DFT results

compound, symmetry, method, mean atomic volume [Å^3/atom]
NaCaC2N, Cm, PBEsol, 13.4